Simulation summary

[HISS] tetragonal BaMgBiH(100) (No. 129), 7.1 Å film: ionization energy = 3.83 eV